When tetragonal barium strontium titanium oxide BaSrTi₂O₆ in P4/mmm ((001) biaxial strain, ε = +3%) is calculated with r2SCAN, the hole eff. mass (directional harmonic avg.) is 1.208 m_0. When tetragonal HfSi₄C₅ in I4̄ is calculated with PBE, the hole eff. mass (directional harmonic avg.) is 1.274 m_0. Measurements on TiO2 (anatase, I41/amd) find a hole mass of 0.8 m_e. We ran PBE on baddeleyite-type TiO₂ and found that its hole eff. mass (directional harmonic avg.) is 1.014 m_0. When trigonal scandium indium aluminum nitride ScIn₃Al₂N₆ in P3m1 is calculated with PBEsol, the hole eff. mass (directional harmonic avg.) is 0.550 m_0. When monoclinic InBAlAs₃ in Cm is calculated with r2SCAN, the hole eff. mass (directional harmonic avg.) is 0.165 m_0. We ran PBE+D3(BJ) on trigonal W₂Mo₂SSe₇ in P3m1 and found that its hole eff. mass (directional harmonic avg.) is 1.067 m_0. We ran rev-vdW-DF2 on monoclinic zirconium platinum sulfide ZrPtS₄ in P2/m ((100) biaxial strain, ε = -0.75%) and found that its hole eff. mass (directional harmonic avg.) is 0.576 m_0, its E_strained − E_unstrained is 1.084 meV/atom and its mean in-plane stress σ∥ (positive = tensile) is -1.063 GPa. When orthorhombic lead indium oxide Pb₂In₂O₅ in Ima2 is calculated with PBE, the hole eff. mass (directional harmonic avg.) is 1.326 m_0. We ran PBEsol on InAl2As3 in P3m1 and found that its hole eff. mass (directional harmonic avg.) is 0.157 m_0, its GH is 34.34 GPa, its isotropic Young's modulus in the Voigt–Reuss–Hill (VRH) scheme is 87.79 GPa, its elastic constant C11 is 118.1 GPa and its elastic constant C12 is 42.87 GPa. When Zn3VN3 in P63/mmc is calculated with WC, the hole eff. mass (directional harmonic avg.) is 0.165 m_0. When a sheet of magnesium tin sulfide MgSnS₂ (+2% uniaxial strain along the shortest lattice vector) is calculated with GLLB-SC (remark: doubtful), the hole eff. mass (directional harmonic avg.) is 1.611 m_0. When cubic perovskite PbSnO₃ is calculated with PBE (remark: doubtful), the hole eff. mass (directional harmonic avg.) is 1.479 m_0. When hexagonal SiO₂ in P6₃22 ((0001) biaxial strain, ε = -1.2%) is calculated with PBE, the hole eff. mass (directional harmonic avg.) is 1.716 m_0. When monoclinic Al₈As₇Sb in Pm is calculated with PBEsol, the hole eff. mass (directional harmonic avg.) is 0.286 m_0. We ran r²SCAN+D3(BJ) on rhombohedral Al₅PAs₄ in R3m and found that its hole eff. mass (directional harmonic avg.) is 0.307 m_0. When a sheet of niobium rhenium sulfide NbReS₄ (strained +1.6% along both in-plane axes) is calculated with PBE, the hole eff. mass (directional harmonic avg.) is 1.645 m_0, the E_strained − E_unstrained is 6.935 meV/atom and the average in-plane stress σ2D (+ tensile, − compressive) is 2.391 N/m.